First-principles data

We ran r2SCAN meta-GGA on CoAl$_{5}$Ta$_{2}$ (Cmmm) (remark: not the ground state) and found that its calculated band gap is 0.0 eV.
In experiments on unstrained BiSBr (Pnma), the optical gap is 1.96 eV (optical absorption). We ran SCAN+rVV10 on BiSBr (P2$_{1}$/m) ((100) in-plane biaxial strain of -0.8%) and found that its calculated band gap is 1.5 eV.
When Nb$_{4}$C$_{2}$PS (P$\bar{6}$m2) is calculated with HSE06 hybrid DFT, the calculated band gap is 0.0 eV.
When MgAs$_{2}$O$_{6}$ (C2/m) is calculated with DFT-LDA, the calculated band gap is 2.3 eV.
We ran HSE06 hybrid DFT on MgS (R3m) and found that its calculated band gap is 4.5 eV.
We ran DFT-LDA on GeO (P2$_{1}$3) and found that its calculated band gap is 2.4 eV.
When BiSbSTeSe (Cm) ((100) in-plane biaxial strain of -1%) is calculated with HSE06+D3(BJ), the calculated band gap is 0.6 eV.
We ran DFT (PBEsol) on Ba2Ag2SeTeH2 (P4mm) (on the lattice of Ba2Ag2SeTeF2) and found that its calculated band gap is 1.4 eV.
We ran MS-PBEl on ordered Mg$_{0.5}$Cd$_{0.5}$Sc (Fm$\bar{3}$m) and found that its calculated band gap is 0.0 eV.
When VZrHfN$_{3}$ (P$\bar{6}$m2) is calculated with HSE06 hybrid DFT, the calculated band gap is 0.0 eV.
When Rh$_{2}$MgSrGe$_{2}$ (P$\bar{3}$m1) is calculated with DFT-LDA, the calculated band gap is 0.0 eV.
When SnCdPb$_{4}$S$_{6}$ (P$\bar{3}$m1) is calculated with r2SCAN meta-GGA, the calculated band gap is 0.6 eV.
We ran HSE06 hybrid DFT on BiLuO$_{2}$S (P3m1) and found that its calculated band gap is 3.2 eV.
When Li2InGaSe4 (I-4) (+1% uniaxial strain along [001]) is calculated with HSE06 hybrid DFT, the calculated band gap is 2.8 eV.
When RbTe (Pbam) is calculated with HISS+SOC, the calculated band gap is 1.8 eV.
We ran LC-ωPBE on HgCaCl$_{2}$ (R$\bar{3}$m) and found that its calculated band gap is 7.6 eV.
When ordered Ti$_{0.75}$Hf$_{0.25}$ (P6$_{3}$/mmc) is calculated with HSE06 hybrid DFT, the calculated band gap is 0.0 eV.
When Hf3TiRh4Sb4 (P-43m) is calculated with rSCAN, the calculated band gap is 1.2 eV.
We ran HSE12 on In$_{3}$NAsSb (P3m1) (+0.5% [1$\bar{1}$00] uniaxial strain) and found that its calculated band gap is 0.0 eV.
When LuNaAs$_{2}$O$_{6}$ (R3) is calculated with GAM, the calculated band gap is 1.3 eV.
We ran optPBE-vdW on Pt$_{5}$Rh (C2/m) (+3.6% [100] uniaxial strain) and found that its calculated band gap is 0.0 eV.
When Zn$_{2}$PdNiAs$_{2}$ (P$\bar{4}$m2) (+1.5% [100] uniaxial strain) is calculated with HSE06 hybrid DFT, the calculated band gap is 0.0 eV.
We ran HSE06+D3 on SiSSe (Ima2) (at 8 GPa) and found that its calculated band gap is 2.6 eV.
We ran HISS on ordered Nb$_{2}$Te$_{0.75}$Se$_{0.25}$ (I4mm) and found that its calculated band gap is 0.0 eV.